Compound & Symmetry & Theory & Mixing energy relative to Pb$_{2}$SnS$_{3}$ and Cd$_{2}$SnS$_{3}$ in the Pmmn structure [meV atom⁻¹] \\
\hline
CdPb3Sn2S6 & Pm & HSE06 & 1.737 \\